When Ba1 S3 Sn1 (space group C2/m, No. 12) is calculated with SevenNet-l3i5 (machine-learned potential), the cell volume per atom is 26.8 Å³ per atom.

We ran PBEsol on Pb5 S5 Se1 Sn1 (space group P3m1, No. 156) and found that its bulk modulus K is 58 GPa.

When Al4 As3 Ga1 N1 P1 (space group Cm, No. 8) is calculated with r2SCAN+SOC, the ΔE_f is -0.60 eV per atom.

We ran N12 on Cs3AuI2 (space group I4/mmm) and found that its bulk modulus K is 8 GPa.

When Co2RhAl (space group P4/mmm) is calculated with HSE06, the calculated E_gap is 0.00 eV.

We ran HSE06+D3(BJ) on As1 F1 S1 Se4 (space group P1, No. 1) (remark: doubtful: the cell and its end members may not have kept one structure) and found that its enthalpy of mixing ΔH_mix from the P1 end members AsS5F and AsSe5F is 17.13 meV per atom.

When Sn5PbSiO8 (space group Imm2) is calculated with PBEsol, the average electronic part of the relative permittivity is 5.708 and the orientationally averaged refractive index in the long-wavelength limit is 2.389.

When Hf1 O1 Zr1 (space group P3m1, No. 156) is calculated with PBEsol, the ΔE_f is -1.82 eV per atom.